Calculated properties

[DFT-PBEsol] AgBSe2, (110) slab, about 8 Å thick (on the ordered crystal's own axes), with S for the outermost Se: ionization energy = 5.5 eV
[SG4] Co-In compound CoIn4 (R-3m, #166): D(E) averaged from about 0.4 eV below to about 0.4 eV above EF = 0.473 states/eV per atom
[HISS] Au-Cu compound Au13Cu3 (Amm2, #38), neutral gold vacancy (site 6 of 7), 32-atom cell: D(E) averaged from about 0.4 eV below to about 0.4 eV above EF = 0.213 states/eV per atom
[HSEsol+SOC] BaSiF6 (R-3m), (11-20) surface, 14.4 Å film: electron affinity χ = 1.1 eV
[CHGNet 0.3.0 (machine-learned potential)] U2PtC2 (I4/mmm), (110) surface, 9.8 Å film: surface energy σ = 0.9 J/m²
[PET-MAD-S 1.6+D3(BJ) (machine-learned potential)] NaCuS (Cmcm): mean atomic volume = 17 Å3/atom
[DFT-r2SCAN] La2FePdO6 (lanthanum iron palladium oxide) (R-3, #148), (11-20) slab, 8.5 Å film (remark: not the ground state): electron affinity χ = 5.0 eV
[DFT-PBEsol] MgY2Ga2 (P4/mbm), neutral Mg vacancy, 30-atom cell: D(E) averaged from about 0.4 eV below to about 0.4 eV above EF = 0.770 states/eV per atom
[M06-2X] Cs2ZnCdAs2 (P-4m2): calculated energy band gap = 2.9 eV
[DFT-PBEsol] La-Cu-Zn compound LaCu2Zn4 (I4/mmm, #139): D(E) averaged from about 0.4 eV below to about 0.4 eV above EF = 0.306 states/eV per atom
[BEEF-vdW] BaSn2Ge2 (I4/mmm), neutral C interstitial, 25-atom cell, from the pure elements (remark: doubtful: it includes the strain energy of another functional's geometry): formation energy = 2.5 eV
[DFT-HSE06] Mg-Ag-Sn compound MgAgSn (I4/mmm, #139), copper-for-silver substitution, 1 in 10: D(E) averaged from about 0.4 eV below to about 0.4 eV above EF = 0.318 states/eV per atom
[rVV10] SrCdAsI (R-3m, #166), freestanding sheet, 1 layer: effective mass of electrons = 0.08 m_e
[vdW-DF2] Ag-In compound Ag8In (I4/mmm, #139), (100) slab, 8.7 Å film: D(E) averaged from about 0.2 eV below to about 0.2 eV above EF = 0.334 states/eV per atom
[DFT-PBEsol] PbSn2Te3 (lead tin telluride) (Immm, #71), (010) slab, 15.9 Å film: ionization energy = 4.2 eV
[DFT-PBEsol] monoclinic InVO4 (C2/m, #12), hafnium-for-indium substitution (site 2 of 2), 1 in 4: calculated largest gap near EF = 2.743 eV, calculated energy of the lowest unoccupied state relative to the highest occupied state = 0.022 eV